Within DFT (r2SCAN), Si: the Si(001) surface with 1 C, 2 Cl and 1 Si added, structure 527c52 is found to have an energy difference ΔE with respect to the starting configuration of -0.72 eV.